DFT results

Q: What does DFT-PBEsol give for Sn$_3$Pd$_4$Au$_2$ (space group P-1, No. 2)?
A: The volumetric mass density is 12.25 g cm⁻³, the mean distance to the closest neighbouring atom is 2.741 Å, the unit cell dimension a is 4.677 Å, the length of lattice vector b is 4.790 Å, the lattice constant c is 8.271 Å and the average distance from the Pd site to its first coordination shell is 2.913 Å.

Task: estimate the DFT (r2SCAN) result for In$_2$Al$_3$P$_2$Sb$_3$ (space group Cm, No. 8).
Answer: volumetric mass density 4.416 g cm⁻³, mean distance to the closest neighbouring atom 2.496 Å, unit cell dimension a 14.14 Å, length of lattice vector b 4.298 Å, lattice constant c 10.46 Å and interaxial angle β in the conventional cell 119.2 °

Task: estimate the DFT (r2SCAN) result for SnV$_6$Ta$_4$Si (space group P-3m1, No. 164).
Answer: volumetric mass density 10.62 g cm⁻³, mean distance to the closest neighbouring atom 2.605 Å, unit cell dimension a 4.988 Å, lattice constant c 8.537 Å and mean bond length between the Sn site and its 12 nearest neighbours 2.806 Å

Q: What does DFT-PBEsol give for BiMgAu (space group P3m1, No. 156)?
A: The volumetric mass density is 10.26 g cm⁻³, the mean distance to the closest neighbouring atom is 2.799 Å, the unit cell dimension a is 4.582 Å, the lattice constant c is 3.832 Å and the mean bond length between the Mg site and its 3 nearest neighbours is 2.730 Å.

Q: What does HSE06+D3 give for SrCaP$_2$Te$_3$Se$_3$ (space group P1, No. 1)?
A: The volumetric mass density is 4.245 g cm⁻³, the mean distance to the closest neighbouring atom is 2.437 Å, the unit cell dimension a is 7.057 Å, the length of lattice vector b is 7.189 Å, the lattice constant c is 8.126 Å and the mean bond length between the Sr site and its 6 nearest neighbours is 3.240 Å.

Q: What does DFT-PBEsol give for Ga$_2$ZnAu$_9$ (space group P4/mmm, No. 123)?
A: The volumetric mass density is 16.34 g cm⁻³, the mean distance to the closest neighbouring atom is 2.858 Å, the unit cell dimension a is 4.046 Å, the lattice constant c is 12.28 Å and the mean bond length between the Au site and its 12 nearest neighbours is 2.872 Å.

Task: estimate the DFT (r2SCAN) result for Hg$_3$CdS$_3$Se (space group Amm2, No. 38).
Answer: volumetric mass density 6.878 g cm⁻³, mean distance to the closest neighbouring atom 2.573 Å, unit cell dimension a 4.237 Å, length of lattice vector b 8.464 Å, lattice constant c 11.97 Å and mean bond length between the Hg site and its 4 nearest neighbours 2.595 Å

Task: estimate the DFT (r2SCAN) result for PbCoLaN (space group P4/nmm, No. 129).
Answer: volumetric mass density 8.988 g cm⁻³, mean distance to the closest neighbouring atom 2.384 Å, unit cell dimension a 3.914 Å, lattice constant c 10.11 Å and average distance from the Pb site to its first coordination shell 2.345 Å

Q: What does DFT (r2SCAN) give for TaSiAs (space group P3$_1$12, No. 151)?
A: The volumetric mass density is 10.14 g cm⁻³, the mean distance to the closest neighbouring atom is 2.640 Å, the unit cell dimension a is 4.893 Å, the lattice constant c is 6.731 Å and the mean bond length between the As site and its 10 nearest neighbours is 2.756 Å.

Q: What does hybrid DFT (HSE06) give for Zn$_2$Si$_2$PSb$_2$As (space group P1, No. 1) (P1-ordered, unlike-pair fraction 50%)?
A: The volumetric mass density is 4.691 g cm⁻³, the mean distance to the closest neighbouring atom is 2.402 Å, the unit cell dimension a is 6.947 Å, the length of lattice vector b is 6.998 Å and the lattice constant c is 8.210 Å.

Task: estimate the DFT (r2SCAN) result for La2Bi2In2O (space group I4/mmm).
Answer: volumetric mass density 7.577 g cm⁻³, mean distance to the closest neighbouring atom 2.697 Å, unit cell dimension a 5.102 Å, lattice constant c 15.85 Å and mean bond length between the Bi site and its 2 nearest neighbours 2.551 Å

Q: What does DFT (r2SCAN) give for SnIrTe$_4$ (space group C2, No. 5)?
A: The volumetric mass density is 8.042 g cm⁻³, the mean distance to the closest neighbouring atom is 2.745 Å, the unit cell dimension a is 14.34 Å, the length of lattice vector b is 8.262 Å, the lattice constant c is 13.49 Å and the interaxial angle β in the conventional cell is 121.9 °.

Q: What does DFT-PBEsol give for Fe$_2$V (space group Fd-3m, No. 227) (remark: doubtful)?
A: The volumetric mass density is 8.024 g cm⁻³, the mean distance to the closest neighbouring atom is 2.414 Å, the unit cell dimension a is 6.457 Å and the mean bond length between the Fe site and its 6 nearest neighbours is 2.283 Å.

Q: What does hybrid DFT (HSE06) give for Cu2BiScSe4 (space group I-42m)?
A: The volumetric mass density is 5.490 g cm⁻³, the mean distance to the closest neighbouring atom is 2.532 Å, the unit cell dimension a is 6.020 Å, the lattice constant c is 11.63 Å and the mean bond length between the Sc site and its 4 nearest neighbours is 2.574 Å.

Q: What does DFT (r2SCAN) give for Na2Mg2AsP (space group P-4m2)?
A: The volumetric mass density is 2.542 g cm⁻³, the mean distance to the closest neighbouring atom is 2.760 Å, the unit cell dimension a is 4.524 Å, the lattice constant c is 6.400 Å and the mean bond length between the Mg site and its 10 nearest neighbours is 3.028 Å.

Q: What does HSE06+D3 give for C6HF2N3O6 (space group C2)?
A: The volumetric mass density is 1.809 g cm⁻³, the mean distance to the closest neighbouring atom is 1.252 Å, the unit cell dimension a is 9.658 Å, the length of lattice vector b is 7.966 Å, the lattice constant c is 5.984 Å and the interaxial angle β in the conventional cell is 96.58 °.